Calculated properties

[PET-OMat-S (machine-learned potential)] MoPtPdNi (P4mm), neutral Pt-on-Ni antisite, 32-atom cell, from the pure elements: formation energy = -0.4 eV
[DFT-HSE06] monoclinic W2As3 (C2/m), Ir on the W site (8-fold site), 1 out of 12: density of electronic states g(E) within roughly 0.4 eV on either side of the Fermi level = 0.249 states/eV per atom
[DFT-r2SCAN] orthorhombic HfSbTe(100) (Immm), 5.8 Å thick film: specific surface energy = 1.0 J/m²
[DFT-HSE06] rhombohedral SnSr4O6 (R-3c), Pb on the Sn site, 1 out of 4: calculated maximum bandgap in the neighbourhood of the Fermi energy = 4.191 eV, calculated gap between the highest occupied and lowest unoccupied levels = 4.191 eV
[DFT-r2SCAN] rhombohedral GeSi6C(11-20) (R3m), 5.5 Å thick film: specific surface energy = 1.3 J/m²
[DFT-HSE06] monoclinic Ge2Si5C(010) (Cm), 5.5 Å thick film (remark: doubtful: the cells may differ in a second way, such as a distortion that only some of them made, so their differences needn't come from the stated change): calculated electronic band gap = 0.5 eV
[rSCAN] orthorhombic Pt5Nb2Ta2 (Immm) (remark: doubtful: it includes the strain energy of another functional's geometry): formation energy = -0.5 eV per atom
[DFT-PBEsol] trigonal V4CP2N (P-3m1), O on the N site, 1 out of 4: energy of substitution = -0.5 eV